{"formula": "Bi1 O3 Sc1", "sg": "Cc, #9", "case": "-1.5% biaxial strain in the (001) plane", "xc": "PET-OMAD-S (machine-learned potential)", "lowest optical phonon at the zone centre (negative if imaginary) [cm⁻¹]": 20.08}
{"formula": "Hf2TiS2Se4", "sg": "P3m1", "case": "-4.5% biaxial strain in the (0001) plane, other dimensions held", "xc": "r2SCAN+D3(BJ)", "lowest optical phonon at the zone centre (negative if imaginary) [cm⁻¹]": 23.57}
{"formula": "N1 P1 Sc2", "sg": "P4/mmm, #123", "case": "at 3 GPa", "xc": "HSE12", "lowest optical phonon at the zone centre (negative if imaginary) [cm⁻¹]": -199.2}
{"formula": "As1 B2 In2 Sb3", "sg": "P-4m2, #115", "xc": "HSEsol", "lowest optical phonon at the zone centre (negative if imaginary) [cm⁻¹]": 30.94}
{"formula": "B1 Co1", "sg": "Pnma, #62", "case": "-0.8% biaxial strain in the (001) plane", "xc": "PBEsol", "lowest optical phonon at the zone centre (negative if imaginary) [cm⁻¹]": 215.7}
{"formula": "Ag1 F6 In1 Rb2", "sg": "Fm-3m, #225", "xc": "r2SCAN", "lowest optical phonon at the zone centre (negative if imaginary) [cm⁻¹]": -61.55}
{"formula": "Ag2 Br1 Cl3 Cs1 Rb1", "sg": "Cm, #8", "xc": "PBEsol", "lowest optical phonon at the zone centre (negative if imaginary) [cm⁻¹]": 30.08, "mean electronic relative permittivity": 3.361, "long-wavelength refractive index (mean over directions)": 1.833}
{"formula": "Ge2Si3C3", "sg": "P3m1", "case": "+4.5% shear strain between [11-20] and [1-100]", "xc": "GFN1-xTB (tight binding)", "lowest optical phonon at the zone centre (negative if imaginary) [cm⁻¹]": 56.96}